Simulation summary

V<sub>3</sub>B<sub>4</sub> [Immm] | TM | density of electronic states g(E) within roughly 0.2 eV on either side of the Fermi level 0.402 states/eV per atom